Crystal	Space group	System	Method	Remark	Result
niobium mononitride	P-6m2	vacancy-mediated zinc diffusion, on N's site, paired with a vacancy of N, rich limits set by the pure elements or spontaneous vacancies, ignoring other compounds	RPBE on r2SCAN geometries	the same calculation in r2SCAN missed its lab check; diffusion in real samples may be far faster	diffusion activation energy at the equilibrium vacancy concentration under Nb-rich conditions 3.95 eV; diffusion activation energy at the equilibrium vacancy concentration under N-rich conditions 5.86 eV
rhenium	P63/mmc	vacancy-mediated beryllium diffusion, on Re's site, paired with a vacancy of Re	optB86b-vdW on r2SCAN geometries	the same calculation in r2SCAN missed its lab check on differences between solutes	diffusion activation energy at the equilibrium vacancy concentration 4.67 eV; diffusion activation energy at constant vacancy concentration 1.34 eV
RuSi	Pm-3m	Cu migration by the vacancy mechanism, on Ru's site, paired with a vacancy of Ru, rich limits set by the pure elements or spontaneous vacancies, ignoring other compounds	PBEsol on r2SCAN geometries	the same calculation in r2SCAN missed its lab check; an upper bound; diffusion in real samples may be far faster	diffusion activation energy at the equilibrium vacancy concentration under Ru-rich conditions 5.02 eV; diffusion activation energy at the equilibrium vacancy concentration under Si-rich conditions 4.10 eV
tantalum mononitride	P-6m2	vacancy-mediated palladium diffusion, on N's site, paired with a vacancy of N, rich limits set by the pure elements or spontaneous vacancies, ignoring other compounds	r2SCAN	this method missed its lab check; diffusion in real samples may be far faster	diffusion activation energy at the equilibrium vacancy concentration under Ta-rich conditions 5.65 eV; diffusion activation energy at the equilibrium vacancy concentration under N-rich conditions 8.30 eV
Nb4N3	I4/mmm	Na migration by the vacancy mechanism, on Nb's site, paired with a vacancy of Nb, rich limits set by the pure elements or spontaneous vacancies, ignoring other compounds	PBEsol on r2SCAN geometries	the same calculation in r2SCAN missed its lab check; diffusion in real samples may be far faster	diffusion activation energy at the equilibrium vacancy concentration under Nb-rich conditions 5.74 eV; diffusion activation energy at the equilibrium vacancy concentration under N-rich conditions 3.70 eV
zirconium disilicide	Cmcm	vacancy-mediated nickel diffusion, on Si's site, paired with a vacancy of Si, axes c < a < b, rich limits set by the pure elements or spontaneous vacancies, ignoring other compounds	PBEsol on r2SCAN geometries	the same calculation in r2SCAN missed its lab check; diffusion in real samples may be far faster	diffusion activation energy at the equilibrium vacancy concentration under Zr-rich conditions 1.35 eV; diffusion activation energy at the equilibrium vacancy concentration under Si-rich conditions 2.49 eV